{"formula": "P312 SrGeTeO6(11-22) on Fm-3m BaF2(111)", "xc": "r²SCAN+rVV10", "separation work [J m⁻²]": 0.927, "shortest interatomic distance across the interface [Å]": 2.06, "interface dipole (ID) [eV]": 1.42}
{"formula": "hexagonal tantalum disulfide (0001) deposited on hexagonal Hf3Al3C5(0001)", "xc": "r²SCAN+rVV10", "separation work [J m⁻²]": 3.15, "shortest interatomic distance across the interface [Å]": 2.30, "contact potential difference [eV]": 2.87}
{"formula": "cubic palladium(100) deposited on orthorhombic zirconium monosilicide (010)", "xc": "r²SCAN+rVV10", "separation work [J m⁻²]": 4.50, "shortest interatomic distance across the interface [Å]": 2.29, "contact potential difference [eV]": 0.586}
{"formula": "gold(001)/C-ended ditungsten carbide (110) (ζ-Fe2N type) interface", "xc": "r²SCAN+rVV10", "ideal work of separation (W_sep) [J m⁻²]": 2.24, "work of adhesion (limited to the metal's work of cohesion) [J m⁻²]": 2.24, "angle of contact [deg]": 52.4, "interface distance d_int [Å]": 2.02}
{"formula": "orthorhombic nickel monosilicide (001) deposited on rhombohedral gallium oxide (01-12)", "xc": "r²SCAN+rVV10", "remark": "this method failed a lab check: work of separation", "separation work [J m⁻²]": 1.95}
{"formula": "P-3m1 Ta2C(0001) on Fm-3m TaN(100)", "xc": "r²SCAN+rVV10", "separation work [J m⁻²]": 3.85, "shortest interatomic distance across the interface [Å]": 2.25, "contact potential difference [eV]": 1.97}
{"formula": "hexagonal NdGa2(0001) deposited on monoclinic strontium metasilicate (10-1)", "xc": "r²SCAN+rVV10", "remark": "this method failed a lab check: work of separation", "separation work [J m⁻²]": 0.944}
{"formula": "hexagonal tantalum diboride (10-12) deposited on orthorhombic titanium monosilicide (110)", "xc": "r²SCAN+rVV10", "separation work [J m⁻²]": 3.09, "shortest interatomic distance across the interface [Å]": 2.29, "contact potential difference [eV]": 0.0962}
{"formula": "cubic NdHg(100) deposited on tetragonal thorium oxytelluride (001)", "xc": "r²SCAN+rVV10", "remark": "this method failed a lab check: work of separation", "separation work [J m⁻²]": 1.51}
{"formula": "cubic praseodymium hexaboride (111) deposited on trigonal hafnium ditelluride (0001)", "xc": "r²SCAN+rVV10", "separation work [J m⁻²]": 0.464, "shortest interatomic distance across the interface [Å]": 3.06, "contact potential difference [eV]": -0.905}
{"formula": "cubic thorium mononitride (111) deposited on orthorhombic lead(II) oxide (100)", "xc": "r²SCAN+rVV10", "remark": "this method failed a lab check: work of separation", "separation work [J m⁻²]": 0.747}
{"formula": "monoclinic titanium trisulfide (10-1) deposited on cubic sodium fluoride (100)", "xc": "r²SCAN+rVV10", "separation work [J m⁻²]": 0.282, "shortest interatomic distance across the interface [Å]": 2.80, "interface dipole (ID) [eV]": 0.456}